Relaxed structures from a DFT study of CH2 adsorbed on Ru(0001) precovered with 3.1 Me-amd per nm²

They can include metastable forms and reference structures, such as a clean host or a free molecule. Learned potentials proposed many of the starting structures, and made any amorphous part.

A slab (C21H47N10Ru100), relaxed in rev-vdW-DF2 with the first 50 atoms held:
178
Lattice="13.5531 0 0 -6.7765 11.7373 0 0 0 25" pbc="T T F"
Ru 0 1.565 6
Ru 2.711 1.565 6
Ru 5.421 1.565 6
Ru 8.132 1.565 6
Ru 10.842 1.565 6
Ru -1.355 3.912 6
Ru 1.355 3.912 6
Ru 4.066 3.912 6
Ru 6.777 3.912 6
Ru 9.487 3.912 6
Ru -2.711 6.26 6
Ru 0 6.26 6
Ru 2.711 6.26 6
Ru 5.421 6.26 6
Ru 8.132 6.26 6
Ru -4.066 8.607 6
Ru -1.355 8.607 6
Ru 1.355 8.607 6
Ru 4.066 8.607 6
Ru 6.776 8.607 6
Ru -5.421 10.955 6
Ru -2.711 10.955 6
Ru 0 10.955 6
Ru 2.711 10.955 6
Ru 5.421 10.955 6
Ru 1.355 0.782 8.138
Ru 4.066 0.782 8.138
Ru 6.777 0.782 8.138
Ru 9.487 0.782 8.138
Ru 12.198 0.782 8.138
Ru 0 3.13 8.138
Ru 2.711 3.13 8.138
Ru 5.421 3.13 8.138
Ru 8.132 3.13 8.138
Ru 10.843 3.13 8.138
Ru -1.355 5.477 8.138
Ru 1.355 5.477 8.138
Ru 4.066 5.477 8.138
Ru 6.777 5.477 8.138
Ru 9.487 5.477 8.138
Ru -2.711 7.825 8.138
Ru 0 7.825 8.138
Ru 2.711 7.825 8.138
Ru 5.421 7.825 8.138
Ru 8.132 7.825 8.138
Ru -4.066 10.172 8.138
Ru -1.355 10.172 8.138
Ru 1.355 10.172 8.138
Ru 4.066 10.172 8.138
Ru 6.777 10.172 8.138
Ru 8.141 6.266 10.242
Ru 0.006 1.576 10.283
Ru 2.699 1.573 10.261
Ru 5.433 1.569 10.269
Ru 8.14 1.552 10.28
Ru 10.83 1.577 10.258
Ru -1.343 3.906 10.281
Ru 1.356 3.912 10.283
Ru 4.069 3.918 10.296
Ru 6.78 3.902 10.276
Ru 9.5 3.918 10.272
Ru -2.714 6.263 10.28
Ru -0.001 6.257 10.26
Ru 2.718 6.255 10.284
Ru 5.412 6.259 10.297
Ru -4.061 8.605 10.281
Ru -1.353 8.616 10.26
Ru 1.356 8.602 10.261
Ru 4.063 8.617 10.289
Ru 6.776 8.605 10.262
Ru -5.42 10.949 10.275
Ru -2.719 10.94 10.267
Ru 5.421 10.939 10.271
Ru -0.002 10.963 10.272
Ru 2.714 10.959 10.274
Ru 1.355 0.769 12.313
Ru 4.029 0.786 12.289
Ru 12.228 0.798 12.293
Ru 2.725 3.108 12.32
Ru 10.864 3.153 12.326
Ru -1.383 5.479 12.314
Ru 6.802 5.47 12.324
Ru -0.014 7.827 12.283
Ru 2.689 7.848 12.311
Ru -1.346 10.173 12.297
Ru 6.796 10.164 12.311
Ru 9.528 0.743 12.369
Ru 6.737 0.814 12.357
Ru 0.038 3.148 12.446
Ru 5.429 3.064 12.365
Ru 8.182 3.097 12.386
Ru 1.346 5.5 12.383
Ru 4.091 5.491 12.404
Ru 9.531 5.462 12.38
Ru -2.679 7.841 12.407
Ru 5.405 7.835 12.392
Ru 8.112 7.83 12.358
Ru -4.065 10.151 12.417
Ru 1.326 10.162 12.377
Ru 4.033 10.208 12.373
C 8.234 6.305 13.758
H 7.294 5.664 14.117
N 6.09 1.836 14.248
N 3.397 11.375 14.241
H 4.517 0.406 14.281
H 12.151 0.382 14.313
N 8.105 2.955 14.492
N 0.419 3.337 14.528
N 1.16 5.536 14.462
N 4.325 5.62 14.487
N 5.331 7.714 14.48
N -2.745 7.97 14.504
N -3.936 9.968 14.519
N 1.359 10.299 14.468
H -1.431 6.348 14.635
H 2.087 7.42 14.557
H 6.023 9.678 14.592
H 2.169 0.193 14.687
H 3.266 3.827 14.67
H 8.602 6.667 14.737
H -0.443 9.26 14.662
H 0.313 1.278 14.781
H 10.059 3.649 14.752
C 4.986 1.172 14.948
C 11.259 0.282 14.973
C 2.367 10.923 15.032
C 7.036 2.429 15.05
C 0.688 4.496 15.149
C 4.937 6.62 15.135
C 1.505 6.738 15.205
C 5.943 8.791 15.244
C -3.406 8.924 15.168
H 10.99 1.29 15.326
H 4.198 1.863 15.287
C 3.926 4.467 15.278
C -2.149 6.888 15.277
C 0.232 9.87 15.285
C -4.529 11.033 15.319
C 0.271 2.181 15.401
C 9.151 3.484 15.356
H 0.609 7.287 15.532
H 4.802 3.864 15.566
H -2.898 6.146 15.614
H 6.97 8.538 15.571
H -0.349 10.731 15.655
H -5.552 10.786 15.663
H 5.331 0.576 15.812
H 8.871 4.464 15.787
H 4.85 11.413 15.822
H -0.69 2.176 15.949
H 1.088 2.119 16.145
H 2.126 6.521 16.093
H 5.34 9.08 16.127
H 9.394 2.794 16.185
H 3.38 4.745 16.198
H -1.596 7.255 16.162
H 0.547 9.264 16.152
H -3.917 11.297 16.202
C 2.426 11.147 16.524
C 6.856 2.486 16.552
C 0.445 4.609 16.64
C 5.203 6.492 16.622
C -3.566 8.815 16.673
H 9.565 0.419 16.761
H 5.806 2.4 16.848
H -0.429 4.013 16.934
H 5.453 5.457 16.886
H 0.261 5.647 16.937
H 6.036 7.129 16.937
H 7.246 3.432 16.95
H -3.615 7.766 16.989
H -4.483 9.31 17.012
H 3.124 10.435 16.998
H 1.446 11.016 16.994
H 7.409 1.671 17.051
H 1.304 4.24 17.227
H 4.319 6.777 17.22
H -2.719 9.281 17.208

A slab (C21H47N10Ru100), relaxed in rev-vdW-DF2 with the first 50 atoms held:
178
Lattice="13.5531 0 0 -6.7765 11.7373 0 0 0 25" pbc="T T F"
Ru 0 1.565 6
Ru 2.711 1.565 6
Ru 5.421 1.565 6
Ru 8.132 1.565 6
Ru 10.842 1.565 6
Ru -1.355 3.912 6
Ru 1.355 3.912 6
Ru 4.066 3.912 6
Ru 6.777 3.912 6
Ru 9.487 3.912 6
Ru -2.711 6.26 6
Ru 0 6.26 6
Ru 2.711 6.26 6
Ru 5.421 6.26 6
Ru 8.132 6.26 6
Ru -4.066 8.607 6
Ru -1.355 8.607 6
Ru 1.355 8.607 6
Ru 4.066 8.607 6
Ru 6.776 8.607 6
Ru -5.421 10.955 6
Ru -2.711 10.955 6
Ru 0 10.955 6
Ru 2.711 10.955 6
Ru 5.421 10.955 6
Ru 1.355 0.782 8.138
Ru 4.066 0.782 8.138
Ru 6.777 0.782 8.138
Ru 9.487 0.782 8.138
Ru 12.198 0.782 8.138
Ru 0 3.13 8.138
Ru 2.711 3.13 8.138
Ru 5.421 3.13 8.138
Ru 8.132 3.13 8.138
Ru 10.843 3.13 8.138
Ru -1.355 5.477 8.138
Ru 1.355 5.477 8.138
Ru 4.066 5.477 8.138
Ru 6.777 5.477 8.138
Ru 9.487 5.477 8.138
Ru -2.711 7.825 8.138
Ru 0 7.825 8.138
Ru 2.711 7.825 8.138
Ru 5.421 7.825 8.138
Ru 8.132 7.825 8.138
Ru -4.066 10.172 8.138
Ru -1.355 10.172 8.138
Ru 1.355 10.172 8.138
Ru 4.066 10.172 8.138
Ru 6.777 10.172 8.138
Ru 8.141 6.265 10.242
Ru 0.006 1.575 10.283
Ru 2.699 1.572 10.261
Ru 5.433 1.568 10.268
Ru 8.14 1.551 10.28
Ru 10.83 1.577 10.258
Ru -1.342 3.905 10.281
Ru 1.356 3.912 10.283
Ru 4.07 3.916 10.295
Ru 6.78 3.901 10.276
Ru 9.5 3.917 10.272
Ru -2.714 6.262 10.28
Ru 0 6.256 10.26
Ru 2.717 6.254 10.284
Ru 5.412 6.258 10.297
Ru -4.06 8.604 10.281
Ru -1.352 8.615 10.259
Ru 1.356 8.601 10.261
Ru 4.063 8.616 10.289
Ru 6.776 8.604 10.262
Ru -5.419 10.948 10.275
Ru -2.719 10.939 10.267
Ru 5.421 10.938 10.271
Ru -0.001 10.961 10.271
Ru 2.715 10.958 10.274
Ru 1.355 0.767 12.312
Ru 4.029 0.785 12.289
Ru 12.227 0.796 12.292
Ru 2.726 3.106 12.32
Ru 10.864 3.151 12.325
Ru -1.382 5.477 12.314
Ru 6.802 5.468 12.324
Ru -0.013 7.825 12.283
Ru 2.689 7.846 12.311
Ru -1.346 10.171 12.297
Ru 6.796 10.162 12.312
Ru 9.528 0.741 12.369
Ru 6.738 0.811 12.356
Ru 0.038 3.146 12.444
Ru 5.43 3.061 12.365
Ru 8.182 3.095 12.386
Ru 1.346 5.498 12.385
Ru 4.091 5.488 12.403
Ru 9.531 5.46 12.38
Ru -2.678 7.839 12.405
Ru 5.405 7.833 12.393
Ru 8.112 7.829 12.359
Ru -4.064 10.148 12.418
Ru 1.326 10.161 12.377
Ru 4.034 10.207 12.373
C 8.235 6.304 13.758
H 7.295 5.663 14.116
N 6.095 1.824 14.247
N 3.397 11.373 14.241
H 4.52 0.394 14.274
H 12.148 0.388 14.311
N 8.105 2.95 14.492
N 0.425 3.325 14.525
N 1.164 5.524 14.466
N 4.331 5.607 14.485
N 5.329 7.705 14.481
N -2.739 7.96 14.502
N -3.931 9.958 14.52
N 1.363 10.291 14.468
H -1.421 6.342 14.631
H 2.061 7.422 14.557
H 6.006 9.674 14.599
H 2.177 0.183 14.692
H 3.276 3.811 14.666
H 8.604 6.663 14.736
H -0.433 9.241 14.663
H 0.319 1.264 14.767
H 10.054 3.659 14.751
C 4.993 1.154 14.945
C 11.259 0.281 14.973
C 2.372 10.912 15.033
C 7.041 2.415 15.05
C 0.698 4.48 15.149
C 4.943 6.607 15.133
C 1.512 6.722 15.213
C 5.937 8.782 15.246
C -3.401 8.913 15.167
H 10.987 1.286 15.331
H 4.208 1.842 15.296
C 3.94 4.449 15.272
C -2.143 6.877 15.273
C 0.243 9.847 15.288
C -4.523 11.022 15.321
C 0.282 2.163 15.393
C 9.15 3.481 15.357
H 4.819 3.845 15.55
H -2.891 6.131 15.603
H 0.617 7.251 15.576
H 6.969 8.535 15.564
H -0.34 10.701 15.672
H -5.548 10.776 15.663
H 5.342 0.547 15.801
H 8.863 4.455 15.797
H 4.855 11.41 15.818
H -0.675 2.156 15.948
H 1.105 2.096 16.131
H 2.164 6.505 16.079
H 5.34 9.06 16.137
H 0.567 9.234 16.146
H 9.402 2.786 16.179
H 3.4 4.721 16.197
H -1.595 7.242 16.161
H -3.912 11.283 16.206
C 2.438 11.12 16.527
C 6.867 2.458 16.553
C 0.469 4.582 16.644
C 5.222 6.474 16.617
C -3.563 8.8 16.672
H 9.579 0.389 16.775
H 5.818 2.36 16.853
H -0.407 3.992 16.941
H 5.462 5.436 16.879
H 6.066 7.1 16.924
H 7.429 1.645 17.043
H 7.25 3.405 16.957
H 0.299 5.619 16.953
H -3.616 7.75 16.984
H -4.478 9.297 17.012
H 3.14 10.402 16.988
H 1.462 10.982 17.001
H 1.33 4.199 17.219
H 4.347 6.769 17.224
H -2.715 9.261 17.209

A slab (C21H47N10Ru100), relaxed in rev-vdW-DF2 with the first 50 atoms held:
178
Lattice="13.5531 0 0 -6.7765 11.7373 0 0 0 25" pbc="T T F"
Ru 0 1.565 6
Ru 2.711 1.565 6
Ru 5.421 1.565 6
Ru 8.132 1.565 6
Ru 10.842 1.565 6
Ru -1.355 3.912 6
Ru 1.355 3.912 6
Ru 4.066 3.912 6
Ru 6.777 3.912 6
Ru 9.487 3.912 6
Ru -2.711 6.26 6
Ru 0 6.26 6
Ru 2.711 6.26 6
Ru 5.421 6.26 6
Ru 8.132 6.26 6
Ru -4.066 8.607 6
Ru -1.355 8.607 6
Ru 1.355 8.607 6
Ru 4.066 8.607 6
Ru 6.776 8.607 6
Ru -5.421 10.955 6
Ru -2.711 10.955 6
Ru 0 10.955 6
Ru 2.711 10.955 6
Ru 5.421 10.955 6
Ru 1.355 0.782 8.138
Ru 4.066 0.782 8.138
Ru 6.777 0.782 8.138
Ru 9.487 0.782 8.138
Ru 12.198 0.782 8.138
Ru 0 3.13 8.138
Ru 2.711 3.13 8.138
Ru 5.421 3.13 8.138
Ru 8.132 3.13 8.138
Ru 10.843 3.13 8.138
Ru -1.355 5.477 8.138
Ru 1.355 5.477 8.138
Ru 4.066 5.477 8.138
Ru 6.777 5.477 8.138
Ru 9.487 5.477 8.138
Ru -2.711 7.825 8.138
Ru 0 7.825 8.138
Ru 2.711 7.825 8.138
Ru 5.421 7.825 8.138
Ru 8.132 7.825 8.138
Ru -4.066 10.172 8.138
Ru -1.355 10.172 8.138
Ru 1.355 10.172 8.138
Ru 4.066 10.172 8.138
Ru 6.777 10.172 8.138
Ru 8.142 6.267 10.239
Ru 8.145 1.549 10.289
Ru 0.007 1.576 10.286
Ru 2.695 1.575 10.264
Ru 5.433 1.568 10.267
Ru 10.833 1.571 10.262
Ru -1.342 3.906 10.283
Ru 1.357 3.919 10.285
Ru 4.069 3.917 10.291
Ru 6.779 3.899 10.274
Ru 9.497 3.917 10.271
Ru -2.714 6.269 10.281
Ru -0.001 6.255 10.26
Ru 2.719 6.255 10.286
Ru 5.412 6.26 10.296
Ru -4.062 8.608 10.281
Ru -1.353 8.613 10.259
Ru 1.355 8.598 10.256
Ru 4.064 8.615 10.29
Ru 6.774 8.606 10.262
Ru -2.723 10.943 10.266
Ru 5.419 10.943 10.279
Ru -5.421 10.952 10.277
Ru -0.002 10.965 10.265
Ru 2.719 10.959 10.275
Ru 1.343 0.789 12.329
Ru 4.024 0.79 12.287
Ru 12.232 0.795 12.302
Ru 2.722 3.099 12.32
Ru 10.851 3.144 12.317
Ru -1.394 5.483 12.312
Ru 6.808 5.466 12.316
Ru -0.014 7.813 12.282
Ru 2.688 7.845 12.311
Ru -1.354 10.176 12.29
Ru 1.32 10.172 12.344
Ru 6.787 10.166 12.313
Ru 9.531 0.736 12.389
Ru 6.736 0.814 12.356
Ru 5.421 3.06 12.362
Ru 8.174 3.098 12.388
Ru 0.026 3.179 12.447
Ru 1.359 5.517 12.389
Ru 4.098 5.479 12.399
Ru 9.541 5.459 12.377
Ru 5.409 7.825 12.396
Ru 8.116 7.82 12.354
Ru -2.687 7.855 12.413
Ru -4.077 10.162 12.413
Ru 4.03 10.203 12.385
C 8.252 6.296 13.758
H 7.325 5.644 14.112
H 4.455 0.43 14.282
N 6.104 1.785 14.255
N 3.383 11.188 14.309
N 1.268 10.26 14.417
H 12.096 0.263 14.467
N 8.095 2.95 14.493
N 0.032 3.632 14.526
N 4.398 5.537 14.476
N 1.252 5.606 14.482
H 2.114 7.526 14.524
N 5.396 7.635 14.482
N -2.761 8.024 14.509
N -4.001 9.998 14.518
H -0.814 10.278 14.54
H 3.315 3.753 14.65
H -1.383 6.459 14.647
H 6.132 9.577 14.639
H 1.963 0.186 14.673
H 12 2.327 14.676
H 9.994 3.786 14.716
H 8.639 6.636 14.736
C 5.026 1.097 14.973
H -0.075 8.755 15.038
C 2.339 10.682 15.049
C 7.064 2.359 15.055
C 5.043 6.517 15.121
C 0.054 9.846 15.085
C 4.475 11.718 15.125
C 0.628 4.641 15.166
C 1.737 6.758 15.229
C 6.096 8.656 15.244
C -3.44 8.97 15.169
C -0.764 2.718 15.327
C 3.994 4.377 15.256
C -2.127 6.965 15.285
C -4.634 11.045 15.317
H 4.301 1.783 15.439
C 9.155 3.464 15.352
H 4.864 3.757 15.524
H 7.145 8.37 15.453
H -2.85 6.193 15.615
H 5.412 0.404 15.742
H 10.942 0.873 15.694
H -0.169 1.857 15.694
H -5.617 10.736 15.72
H 0.935 7.228 15.824
H 4.885 10.976 15.829
H 8.828 4.352 15.925
H 2.57 6.521 15.911
H 9.519 2.699 16.062
H -0.023 10.183 16.134
H -1.256 3.206 16.186
H 3.46 4.647 16.186
H -1.594 7.35 16.176
H 5.591 8.894 16.201
H -4 11.376 16.161
C 2.483 10.58 16.548
C 6.947 2.287 16.561
C 5.416 6.357 16.582
C 0.583 4.691 16.682
C -3.582 8.869 16.677
H 6.412 6.78 16.773
H 3.354 9.95 16.791
H 7.449 1.381 16.946
H 5.904 2.246 16.893
H 5.436 5.306 16.885
H 7.423 3.152 17.036
H -0.381 5.088 17.043
H -3.615 7.822 17.002
H -4.5 9.357 17.024
H 1.608 10.124 17.02
H 2.663 11.561 17.014
H 0.707 3.687 17.109
H 1.373 5.33 17.088
H 4.706 6.883 17.244
H -2.735 9.35 17.198

A slab (C21H47N10Ru100), relaxed in rev-vdW-DF2 with the first 50 atoms held:
178
Lattice="13.5531 0 0 -6.7765 11.7373 0 0 0 25" pbc="T T F"
Ru 0 1.565 6
Ru 2.711 1.565 6
Ru 5.421 1.565 6
Ru 8.132 1.565 6
Ru 10.842 1.565 6
Ru -1.355 3.912 6
Ru 1.355 3.912 6
Ru 4.066 3.912 6
Ru 6.777 3.912 6
Ru 9.487 3.912 6
Ru -2.711 6.26 6
Ru 0 6.26 6
Ru 2.711 6.26 6
Ru 5.421 6.26 6
Ru 8.132 6.26 6
Ru -4.066 8.607 6
Ru -1.355 8.607 6
Ru 1.355 8.607 6
Ru 4.066 8.607 6
Ru 6.776 8.607 6
Ru -5.421 10.955 6
Ru -2.711 10.955 6
Ru 0 10.955 6
Ru 2.711 10.955 6
Ru 5.421 10.955 6
Ru 1.355 0.782 8.138
Ru 4.066 0.782 8.138
Ru 6.777 0.782 8.138
Ru 9.487 0.782 8.138
Ru 12.198 0.782 8.138
Ru 0 3.13 8.138
Ru 2.711 3.13 8.138
Ru 5.421 3.13 8.138
Ru 8.132 3.13 8.138
Ru 10.843 3.13 8.138
Ru -1.355 5.477 8.138
Ru 1.355 5.477 8.138
Ru 4.066 5.477 8.138
Ru 6.777 5.477 8.138
Ru 9.487 5.477 8.138
Ru -2.711 7.825 8.138
Ru 0 7.825 8.138
Ru 2.711 7.825 8.138
Ru 5.421 7.825 8.138
Ru 8.132 7.825 8.138
Ru -4.066 10.172 8.138
Ru -1.355 10.172 8.138
Ru 1.355 10.172 8.138
Ru 4.066 10.172 8.138
Ru 6.777 10.172 8.138
Ru 8.141 6.266 10.242
Ru 0.006 1.575 10.283
Ru 2.698 1.572 10.261
Ru 5.433 1.568 10.268
Ru 8.14 1.551 10.28
Ru 10.83 1.577 10.258
Ru -1.343 3.906 10.281
Ru 1.356 3.912 10.283
Ru 4.069 3.917 10.295
Ru 6.78 3.902 10.276
Ru 9.5 3.918 10.272
Ru -2.714 6.263 10.28
Ru 0 6.257 10.26
Ru 2.717 6.255 10.285
Ru 5.412 6.259 10.297
Ru -4.061 8.604 10.281
Ru -1.352 8.615 10.259
Ru 1.356 8.601 10.261
Ru 4.063 8.616 10.289
Ru 6.776 8.604 10.262
Ru -5.419 10.948 10.275
Ru -2.719 10.939 10.267
Ru 5.421 10.938 10.271
Ru -0.001 10.962 10.271
Ru 2.714 10.958 10.274
Ru 1.355 0.767 12.312
Ru 4.029 0.786 12.289
Ru 12.227 0.797 12.292
Ru 2.726 3.107 12.32
Ru 10.864 3.152 12.326
Ru -1.382 5.478 12.314
Ru 6.802 5.469 12.324
Ru -0.013 7.826 12.283
Ru 2.689 7.846 12.312
Ru -1.346 10.172 12.297
Ru 6.796 10.163 12.312
Ru 9.528 0.741 12.369
Ru 6.737 0.812 12.356
Ru 0.038 3.146 12.445
Ru 5.43 3.062 12.365
Ru 8.182 3.096 12.386
Ru 1.346 5.499 12.385
Ru 4.091 5.489 12.404
Ru 9.531 5.46 12.38
Ru -2.678 7.839 12.406
Ru 5.405 7.834 12.393
Ru 8.112 7.83 12.359
Ru -4.064 10.149 12.418
Ru 1.326 10.161 12.377
Ru 4.034 10.207 12.373
C 8.235 6.304 13.758
H 7.295 5.664 14.116
N 6.092 1.829 14.247
N 3.396 11.374 14.241
H 4.519 0.398 14.276
H 12.146 0.389 14.312
N 8.104 2.952 14.492
N 0.423 3.328 14.526
N 1.163 5.527 14.465
N 4.33 5.609 14.486
N 5.33 7.706 14.48
N -2.74 7.963 14.503
N -3.932 9.961 14.52
N 1.36 10.294 14.468
H -1.422 6.344 14.632
H 2.075 7.418 14.56
H 6.005 9.675 14.603
H 2.174 0.186 14.692
H 3.27 3.816 14.666
H 8.604 6.663 14.737
H -0.44 9.25 14.661
H 0.317 1.268 14.772
H 10.055 3.652 14.753
C 4.989 1.161 14.945
C 11.257 0.281 14.975
C 2.37 10.915 15.034
C 7.038 2.421 15.05
C 0.695 4.484 15.15
C 4.943 6.608 15.133
C 1.511 6.725 15.212
C 5.939 8.781 15.248
C -3.402 8.916 15.168
H 10.985 1.286 15.334
H 4.202 1.849 15.292
C 3.933 4.454 15.274
C -2.143 6.88 15.274
C 0.238 9.854 15.287
C -4.525 11.024 15.321
C 0.278 2.168 15.396
C 9.15 3.481 15.357
H 4.808 3.847 15.557
H -2.892 6.135 15.606
H 0.616 7.263 15.561
H 6.972 8.534 15.561
H -0.342 10.711 15.669
H -5.55 10.777 15.663
H 5.337 0.558 15.804
H 8.867 4.458 15.793
H 4.854 11.409 15.819
H -0.681 2.161 15.947
H 1.098 2.102 16.136
H 2.15 6.507 16.087
H 5.345 9.055 16.141
H 0.558 9.241 16.146
H 9.397 2.788 16.182
H 3.388 4.729 16.195
H -1.594 7.246 16.161
H -3.915 11.286 16.206
C 2.435 11.126 16.527
C 6.861 2.468 16.553
C 0.461 4.59 16.643
C 5.224 6.482 16.618
C -3.564 8.803 16.672
H 9.572 0.397 16.773
H 5.811 2.378 16.85
H -0.413 3.994 16.94
H 5.406 5.438 16.899
H 0.281 5.627 16.947
H 6.106 7.065 16.906
H 7.416 1.652 17.045
H 7.249 3.413 16.956
H -3.614 7.753 16.986
H -4.482 9.297 17.011
H 3.139 10.412 16.989
H 1.458 10.986 17.001
H 1.323 4.216 17.223
H 4.374 6.842 17.225
H -2.719 9.268 17.209
